orthorhombic rhodium monosilicide (space group Pnma), Si on the Rh site (Si_Rh) | r2SCAN + dilute-defect thermodynamics (remark: not checked against measurements) | effective defect formation energy in the stoichiometric compound at low temperature 2.91 eV
orthorhombic titanium disilicide (space group Fddd), Ti interstitial (Ti_i), a < b < c | r2SCAN + dilute-defect thermodynamics (remark: not checked against measurements; a host atom left its site as it relaxed) | effective defect formation energy in the stoichiometric compound at low temperature 3.81 eV